Calculated properties

[r²SCAN] Cd₆TeS₃Se₂ (Cm): formation energy referenced to the Cm phases of Cd₃S₂Se and Cd₃Te₂Se = 10.74 meV per atom